{"compound": "monolayer of GeSe isostructural with SnS", "system": "at -2% strain along the zigzag axis with the other axis held, uniform polarization reversal at fixed lattice", "method": "r²SCAN", "remark": "not checked against measurements; the gap closes away from the polar form, so it's sensitive to the k-mesh", "switching barrier Eb [meV per 4-atom cell]": 520.92}
{"compound": "single-layer SnS with the SnS structure", "system": "at -4% biaxial strain, uniform polarization reversal at fixed lattice", "method": "r2SCAN+rVV10", "remark": "not checked against measurements", "switching barrier Eb [meV per 4-atom cell]": 35.96}